DFT results

SrPtO3 in P63mc was studied in r²SCAN, where its quadrupole coupling size (O) equals 7.88 MHz and its highest NQR line (O) equals 2.31 MHz.